Simulation summary

| Crystal | Space group | Method | Result | lab value |
|---|---|---|---|---|
| TlSe-type TlInS₂ | - | r²SCAN+rVV10 | mass density 6.29 g/cm3; E_coh 3.47 eV atom⁻¹ | - |
| CeNiC₂ | Amm2, #38 | DFT (r2SCAN) | mass density 7.02 g/cm3; decomposition energy (negative if stable) -46 meV atom⁻¹; E_coh 6.30 eV atom⁻¹; DOS at the Fermi level 0.46 per eV per atom | - |
| SrYSi4N7 | P63mc | DFT (r2SCAN) | mass density 4.18 g/cm3; decomposition energy (negative if stable) -3 meV atom⁻¹; E_coh 5.94 eV atom⁻¹ | - |
| Cu₂MgSiSeS₃ | Cm, #8 | r²SCAN+rVV10 | mass density 3.85 g/cm3; decomposition energy (negative if stable) 19 meV atom⁻¹; E_coh 4.13 eV atom⁻¹ | - |
| CaCoF₆ | P1̄, #2 | r²SCAN+U | mass density 3.38 g/cm3; decomposition energy (negative if stable) -30 meV atom⁻¹ | - |
| CaPt₄Si₂ | P4₂/mnm, #136 | DFT (r2SCAN) | mass density 12.69 g/cm3; decomposition energy (negative if stable) 50 meV atom⁻¹; E_coh 5.80 eV atom⁻¹; DOS at the Fermi level 0.43 per eV per atom | - |
| LaCoGeN | P4/nmm, #129 | DFT (r2SCAN) | mass density 7.45 g/cm3; decomposition energy (negative if stable) -45 meV atom⁻¹; E_coh 5.19 eV atom⁻¹; DOS at the Fermi level 0.42 per eV per atom | - |
| La2O3 | R-3 | DFT (r2SCAN) | mass density 5.86 g/cm3; E_coh 6.93 eV atom⁻¹ | La2O3 (P-3m1): density = 6.51 g/cm³ (theoretical full density), cohesive energy = 6.98 eV per atom (atomization enthalpy at 298 K, from measured heats, thermochemical cycle) |